Computed values

With r²SCAN+rVV10, we obtain for monoclinic NiRa2Sb2 (C2/m) a mean interband ε2 from 800 to 2500 nm of 10.

With r2SCAN, we obtain for orthorhombic Ag2Al3Au8 (Cmmm) a mean interband ε2 from 800 to 2500 nm of 45.

Calculations on trigonal Ir2La3 (P-3m1) with r2SCAN yield a mean interband ε2 from 800 to 2500 nm of 27.

Calculations on monoclinic ordered LaMg0.5Zn1.5Pt (Cm) with r2SCAN yield a mean interband ε2 from 800 to 2500 nm of 32.

Calculations on tetragonal CoGa5Ho (P4/mmm) with r2SCAN yield a mean interband ε2 from 800 to 2500 nm of 29.

With r2SCAN, we obtain for rhombohedral GaMgPd4Sc2 (R-3m) a mean interband ε2 from 800 to 2500 nm of 27.

Calculations on HfPdGe (P-62m) with r2SCAN yield a mean interband ε2 from 800 to 2500 nm of 32.

Calculations on La2Pt6CuB (R-3m) with r2SCAN yield a mean interband ε2 from 800 to 2500 nm of 31.

With r2SCAN, we obtain for tetragonal As3CuLa2Ni4 (P-4m2) a mean interband ε2 from 800 to 2500 nm of 29.

With r²SCAN+rVV10, we obtain for tetragonal Au3MgSb4Sr2 (P-4m2) a mean interband ε2 from 800 to 2500 nm of 9.1.

With r2SCAN, we obtain for orthorhombic RhRuZnZr (Pmmm) a mean interband ε2 from 800 to 2500 nm of 27.

With r2SCAN, we obtain for orthorhombic Ag2BaGeIn (Imm2) a mean interband ε2 from 800 to 2500 nm of 17.

Calculations on orthorhombic Al8Sr3 (Immm) with r2SCAN yield a mean interband ε2 from 800 to 2500 nm of 22.

With r2SCAN, we obtain for tetragonal IrPtRh2 (P4/mmm) a mean interband ε2 from 800 to 2500 nm of 96.

Calculations on orthorhombic BLaN (Cmcm) with r2SCAN yield a mean interband ε2 from 800 to 2500 nm of 3.9.

Calculations on tetragonal Cu2GaGeY (P4/nmm) with r2SCAN yield a mean interband ε2 from 800 to 2500 nm of 26.